Simulation summary

[hybrid DFT (HSE06)] ilmenite-type CuVO3 in No. 148, +4.5% strain along [0001], no Poisson relaxation: theoretical smallest direct gap = 1.588 eV